First-principles data

harmonic transition-state theory on r2SCAN+rVV10//rev-vdW-DF2 gives the reaction SiCl2I2* → SiCl2I* + I* on Si-terminated ZrSi2(021) (axes c < a < b) (remark: the same calculation in rev-vdW-DF2 missed its lab check on barriers; the saddle is mainly another motion than the bond's breaking) a log10 of the forward rate constant in s⁻¹ (200 °C) of 12.1, a log10 of the forward rate constant in s⁻¹ (300 °C) of 12.0, a log10 of the forward rate constant in s⁻¹ (400 °C) of 12.0, a log10 of the backward rate constant in s⁻¹ (300 °C, per site at unit coverages) of -5.2 and a log10 of the reaction probability per collision from the gas (300 °C) of -0.1.
r2SCAN gives an O atom (bonded to 1 In and 2 Ga; 3.21 Å from the defect) at an O vacancy (charge +2; the missing O was bonded to 1 In and 2 Ga; nearest metals Ga at 1.8 Å, Ga at 2.2 Å, In at 2.7 Å, Ga at 3.5 Å and Ga at 3.5 Å) in amorphous In-Ga oxide (In:Ga = 1:2) (remark: not checked against measurements; a learned potential made the glass; includes a lasting rearrangement of the glass; without the cell's charged background, about 0.2 eV higher per unit of positive charge; with the core hole its sign may differ) an initial-state O 1s binding-energy shift (relative to its element's mean in the defect-free film) of 0.08 eV and an initial-state O 1s binding-energy shift (relative to the same atom without the defect) of -0.21 eV.
PBE0-D3(BJ)//ωB97X-D3(BJ) predicts that the bimolecular gas-phase abstraction step CH3 + RhCl(PF3)2 → CH3Cl + Rh(PF3)2 (remark: the same calculation in ωB97M-V missed its lab check on transition metals' reaction enthalpies) has a reaction enthalpy at 298 K of 2.5 kJ/mol.
HSE06 predicts that Sc(i) in diamond cubic silicon (global-minimum configuration found for each charge state) (remark: the spin is unsure) has a relaxation volume (charge 0) of 10.8 Å³, a slope of the formation energy with tensile biaxial strain in the (001) plane (charge 0) of -83 meV/% and a slope of the formation energy with tensile strain under uniaxial stress along [110] (charge 0) of -39 meV/%.